DFT results

HSE06 + SOC predicts that Cu2CdGeTe4 (space group I-42m) has a undoped conductivity over relaxation time (300 K) of 0.00012 ×10¹⁸ per Ω m s, a undoped conductivity over relaxation time (600 K) of 0.038 ×10¹⁸ per Ω m s and a undoped conductivity over relaxation time (900 K) of 0.34 ×10¹⁸ per Ω m s.

r2SCAN + SOC predicts that Tl2PdSe2 (space group Pbam) (remark: The undoped crystal's own electrons and holes change the coefficient by 10 μV/K or more up to 10²⁰ per cm³ at 300 K, up to 10²⁰ at 600 K and up to 10²¹ at 900 K, and the second set's often at heavier doping and lower temperature too. Those values, of which some even have their sign reversed, hang on the overlap, and on giving electrons and holes the same relaxation time. r2SCAN can close a real gap. HSE06 gives these bands a gap of 0.11 eV) has a undoped conductivity over relaxation time (300 K) of 17 ×10¹⁸ per Ω m s, a undoped conductivity over relaxation time (600 K) of 23 ×10¹⁸ per Ω m s and a undoped conductivity over relaxation time (900 K) of 31 ×10¹⁸ per Ω m s.

r2SCAN + SOC predicts that rocksalt ZnSe (remark: The undoped crystal's own electrons and holes change the coefficient by 10 μV/K or more up to 10²¹ per cm³ at 300 K, up to 10²¹ at 600 K and up to 10²¹ at 900 K, and the second set's often at heavier doping and lower temperature too. Those values hang on the overlap, and on giving electrons and holes the same relaxation time. r2SCAN can close a real gap. HSE06 gives these bands no gap) has a undoped conductivity over relaxation time (300 K) of 120 ×10¹⁸ per Ω m s, a undoped conductivity over relaxation time (600 K) of 130 ×10¹⁸ per Ω m s and a undoped conductivity over relaxation time (900 K) of 140 ×10¹⁸ per Ω m s.

HSE06 + SOC predicts that AgCuInGaTe4 (space group I-4) has a undoped conductivity over relaxation time (600 K) of 0.00040 ×10¹⁸ per Ω m s and a undoped conductivity over relaxation time (900 K) of 0.014 ×10¹⁸ per Ω m s.

HSE06 + SOC gives the strontium gallium telluride SrGa$_{2}$Te$_{4}$ (space group I422) a undoped conductivity over relaxation time (a, 600 K) of 0.0024 ×10¹⁸ per Ω m s, a undoped conductivity over relaxation time (a, 900 K) of 0.049 ×10¹⁸ per Ω m s, a undoped conductivity over relaxation time (c, 600 K) of 0.0043 ×10¹⁸ per Ω m s and a undoped conductivity over relaxation time (c, 900 K) of 0.075 ×10¹⁸ per Ω m s.

r2SCAN + SOC predicts that RbY2CuS4 (space group Cmcm) (remark: The undoped crystal's own electrons and holes change the coefficient by 10 μV/K or more up to 10¹⁸ per cm³ at 900 K, and the second set's often at heavier doping and lower temperature too. Those values hang on the gap, and on giving electrons and holes the same relaxation time. r2SCAN usually makes a gap too narrow. HSE06 gives these bands a gap of 1.98 eV) has a undoped conductivity over relaxation time (600 K) of 5.2e-05 ×10¹⁸ per Ω m s and a undoped conductivity over relaxation time (900 K) of 0.0052 ×10¹⁸ per Ω m s.

r2SCAN + SOC predicts that BiOS (space group I4/mmm) (remark: The undoped crystal's own electrons and holes change the coefficient by 10 μV/K or more up to 10¹⁹ per cm³ at 600 K and up to 10²⁰ at 900 K, and the second set's often at heavier doping and lower temperature too. Those values hang on the gap, and on giving electrons and holes the same relaxation time. r2SCAN usually makes a gap too narrow. HSE06 gives these bands a gap of 0.92 eV) has a undoped conductivity over relaxation time (300 K) of 0.00038 ×10¹⁸ per Ω m s, a undoped conductivity over relaxation time (600 K) of 0.12 ×10¹⁸ per Ω m s and a undoped conductivity over relaxation time (900 K) of 0.97 ×10¹⁸ per Ω m s.

HSE06 + SOC predicts that the calcium copper zinc arsenide Ca$_{3}$Cu$_{2}$Zn$_{2}$As$_{4}$ (space group P$\bar{3}$m1) has a undoped conductivity over relaxation time (300 K) of 1.5e-05 ×10¹⁸ per Ω m s, a undoped conductivity over relaxation time (600 K) of 0.018 ×10¹⁸ per Ω m s and a undoped conductivity over relaxation time (900 K) of 0.25 ×10¹⁸ per Ω m s.

HSE06 + SOC predicts that Ca3Mg2Cu2As4 (space group P-3m1) has a undoped conductivity over relaxation time (a, 600 K) of 0.0025 ×10¹⁸ per Ω m s, a undoped conductivity over relaxation time (a, 900 K) of 0.073 ×10¹⁸ per Ω m s, a undoped conductivity over relaxation time (c, 600 K) of 0.00022 ×10¹⁸ per Ω m s and a undoped conductivity over relaxation time (c, 900 K) of 0.0062 ×10¹⁸ per Ω m s.

r2SCAN + SOC predicts that the calcium tin sulfide CaSn$_{2}$S$_{3}$ (space group I4/mmm) (remark: The undoped crystal's own electrons and holes change the coefficient by 10 μV/K or more up to 10¹⁹ per cm³ at 600 K and up to 10¹⁹ at 900 K, and the second set's often at heavier doping and lower temperature too. Those values hang on the gap, and on giving electrons and holes the same relaxation time. r2SCAN usually makes a gap too narrow. HSE06 gives these bands a gap of 0.47 eV) has a undoped conductivity over relaxation time (a, 300 K) of 0.015 ×10¹⁸ per Ω m s, a undoped conductivity over relaxation time (a, 600 K) of 0.76 ×10¹⁸ per Ω m s, a undoped conductivity over relaxation time (a, 900 K) of 3.4 ×10¹⁸ per Ω m s, a undoped conductivity over relaxation time (c, 300 K) of 0.0010 ×10¹⁸ per Ω m s, a undoped conductivity over relaxation time (c, 600 K) of 0.045 ×10¹⁸ per Ω m s and a undoped conductivity over relaxation time (c, 900 K) of 0.18 ×10¹⁸ per Ω m s.

r2SCAN + SOC gives the tantalum oxide TaO$_{2}$ (space group Pbca) (remark: The undoped crystal's own electrons and holes change the coefficient by 10 μV/K or more up to 10²¹ per cm³ at 300 K, up to 10²¹ at 600 K and up to 10²¹ at 900 K, and the second set's often at heavier doping and lower temperature too. Those values, of which some even have their sign reversed, hang on the overlap, and on giving electrons and holes the same relaxation time. r2SCAN can close a real gap. HSE06 gives these bands a gap of 0.45 eV) a undoped conductivity over relaxation time (c, 300 K) of 3.7 ×10¹⁸ per Ω m s, a undoped conductivity over relaxation time (c, 600 K) of 10 ×10¹⁸ per Ω m s and a undoped conductivity over relaxation time (c, 900 K) of 18 ×10¹⁸ per Ω m s.

HSE06 + SOC predicts that Cu$_{3}$AsSeS$_{3}$ (space group Cm) has a undoped conductivity over relaxation time (third, 300 K) of 0.00062 ×10¹⁸ per Ω m s, a undoped conductivity over relaxation time (third, 600 K) of 0.092 ×10¹⁸ per Ω m s and a undoped conductivity over relaxation time (third, 900 K) of 0.64 ×10¹⁸ per Ω m s.

HSE06 + SOC predicts that Ag$_{2}$InBSe$_{4}$ (space group I$\bar{4}$) has a undoped conductivity over relaxation time (900 K) of 0.00081 ×10¹⁸ per Ω m s.

HSE06 + SOC predicts that BiInS2 (space group C2/m) has a undoped conductivity over relaxation time (best conducting, 300 K) of 59 ×10¹⁸ per Ω m s, a undoped conductivity over relaxation time (best conducting, 600 K) of 60 ×10¹⁸ per Ω m s, a undoped conductivity over relaxation time (best conducting, 900 K) of 65 ×10¹⁸ per Ω m s, a undoped conductivity over relaxation time (second, 300 K) of 23 ×10¹⁸ per Ω m s, a undoped conductivity over relaxation time (second, 600 K) of 24 ×10¹⁸ per Ω m s and a undoped conductivity over relaxation time (second, 900 K) of 25 ×10¹⁸ per Ω m s.

HSE06 + SOC predicts that Zr$_{2}$InC MAX phase has a undoped conductivity over relaxation time (300 K) of 320 ×10¹⁸ per Ω m s, a undoped conductivity over relaxation time (600 K) of 320 ×10¹⁸ per Ω m s and a undoped conductivity over relaxation time (900 K) of 320 ×10¹⁸ per Ω m s.

r2SCAN + SOC gives HfTi2Ni3PdAs4 (space group Pm) (remark: The undoped crystal's own electrons and holes change the coefficient by 10 μV/K or more up to 10²⁰ per cm³ at 300 K, up to 10²¹ at 600 K and up to 10²¹ at 900 K, and the second set's often at heavier doping and lower temperature too. Those values, of which some even have their sign reversed, hang on the overlap, and on giving electrons and holes the same relaxation time. r2SCAN can close a real gap. HSE06 gives these bands no gap) a undoped conductivity over relaxation time (300 K) of 14 ×10¹⁸ per Ω m s, a undoped conductivity over relaxation time (600 K) of 19 ×10¹⁸ per Ω m s and a undoped conductivity over relaxation time (900 K) of 23 ×10¹⁸ per Ω m s.

r2SCAN + SOC predicts that the lutetium bismuth oxide Lu$_{3}$BiO$_{3}$ (space group C2/m) (remark: The undoped crystal's own electrons and holes change the coefficient by 10 μV/K or more up to 10¹⁸ per cm³ at 300 K, up to 10¹⁹ at 600 K and up to 10²⁰ at 900 K, and the second set's often at heavier doping and lower temperature too. Those values hang on the gap, and on giving electrons and holes the same relaxation time. r2SCAN usually makes a gap too narrow. HSE06 gives these bands a gap of 0.48 eV) has a undoped conductivity over relaxation time (300 K) of 0.077 ×10¹⁸ per Ω m s, a undoped conductivity over relaxation time (600 K) of 2.2 ×10¹⁸ per Ω m s and a undoped conductivity over relaxation time (900 K) of 7.6 ×10¹⁸ per Ω m s.

HSE06 + SOC gives Be$_{2}$Si$_{2}$As$_{3}$P (space group C2) a undoped conductivity over relaxation time (900 K) of 0.00056 ×10¹⁸ per Ω m s.

r2SCAN + SOC gives the tin oxide Sn$_{2}$O$_{3}$ (space group C2/m) a undoped conductivity over relaxation time (900 K) of 0.00096 ×10¹⁸ per Ω m s.

r2SCAN + SOC gives chalcopyrite MgGeSb$_{2}$ (remark: The undoped crystal's own electrons and holes change the coefficient by 10 μV/K or more up to 10¹⁸ per cm³ at 600 K and up to 10¹⁹ at 900 K, and the second set's often at heavier doping and lower temperature too. Those values hang on the gap, and on giving electrons and holes the same relaxation time. r2SCAN usually makes a gap too narrow. HSE06 gives these bands a gap of 0.87 eV) a undoped conductivity over relaxation time (a, 300 K) of 7.9e-06 ×10¹⁸ per Ω m s, a undoped conductivity over relaxation time (a, 600 K) of 0.012 ×10¹⁸ per Ω m s, a undoped conductivity over relaxation time (a, 900 K) of 0.19 ×10¹⁸ per Ω m s, a undoped conductivity over relaxation time (c, 300 K) of 1.2e-05 ×10¹⁸ per Ω m s, a undoped conductivity over relaxation time (c, 600 K) of 0.014 ×10¹⁸ per Ω m s and a undoped conductivity over relaxation time (c, 900 K) of 0.20 ×10¹⁸ per Ω m s.

r2SCAN + SOC gives Ag$_{3}$PO$_{4}$ (space group Pmn2$_{1}$) (remark: The undoped crystal's own electrons and holes change the coefficient by 10 μV/K or more up to 10¹⁹ per cm³ at 600 K and up to 10²⁰ at 900 K, and the second set's often at heavier doping and lower temperature too. Those values, of which some even have their sign reversed, hang on the gap, and on giving electrons and holes the same relaxation time. r2SCAN usually makes a gap too narrow. HSE06 gives these bands a gap of 1.85 eV) a undoped conductivity over relaxation time (a, 600 K) of 0.022 ×10¹⁸ per Ω m s, a undoped conductivity over relaxation time (a, 900 K) of 0.32 ×10¹⁸ per Ω m s, a undoped conductivity over relaxation time (b, 600 K) of 0.026 ×10¹⁸ per Ω m s, a undoped conductivity over relaxation time (b, 900 K) of 0.36 ×10¹⁸ per Ω m s, a undoped conductivity over relaxation time (c, 600 K) of 0.015 ×10¹⁸ per Ω m s and a undoped conductivity over relaxation time (c, 900 K) of 0.22 ×10¹⁸ per Ω m s.

HSE06 + SOC predicts that the gold gallium telluride AuGa$_{5}$Te$_{8}$ (space group C2) has a undoped conductivity over relaxation time (300 K) of 0.00014 ×10¹⁸ per Ω m s, a undoped conductivity over relaxation time (600 K) of 0.034 ×10¹⁸ per Ω m s and a undoped conductivity over relaxation time (900 K) of 0.30 ×10¹⁸ per Ω m s.

r2SCAN + SOC predicts that Sc2Rh5SiB2 (space group P4/mbm) (remark: The undoped crystal's own electrons and holes change the coefficient by 10 μV/K or more up to 10²¹ per cm³ at 300 K, up to 10²¹ at 600 K and up to 10²¹ at 900 K, and the second set's often at heavier doping and lower temperature too. Those values, of which some even have their sign reversed, hang on the overlap, and on giving electrons and holes the same relaxation time. r2SCAN can close a real gap. HSE06 gives these bands no gap) has a undoped conductivity over relaxation time (300 K) of 210 ×10¹⁸ per Ω m s, a undoped conductivity over relaxation time (600 K) of 200 ×10¹⁸ per Ω m s and a undoped conductivity over relaxation time (900 K) of 200 ×10¹⁸ per Ω m s.

r2SCAN + SOC gives Ag$_{3}$AsSe$_{4}$ (space group I$\bar{4}$2m) (remark: The undoped crystal's own electrons and holes change the coefficient by 10 μV/K or more up to 10¹⁹ per cm³ at 300 K, up to 10²⁰ at 600 K and up to 10²⁰ at 900 K, and the second set's often at heavier doping and lower temperature too. Those values, of which some even have their sign reversed, hang on the gap, and on giving electrons and holes the same relaxation time. r2SCAN usually makes a gap too narrow. HSE06 gives these bands a gap of 0.56 eV) a undoped conductivity over relaxation time (a, 300 K) of 0.47 ×10¹⁸ per Ω m s, a undoped conductivity over relaxation time (a, 600 K) of 1.5 ×10¹⁸ per Ω m s, a undoped conductivity over relaxation time (a, 900 K) of 3.4 ×10¹⁸ per Ω m s, a undoped conductivity over relaxation time (c, 300 K) of 0.40 ×10¹⁸ per Ω m s, a undoped conductivity over relaxation time (c, 600 K) of 1.4 ×10¹⁸ per Ω m s and a undoped conductivity over relaxation time (c, 900 K) of 2.9 ×10¹⁸ per Ω m s.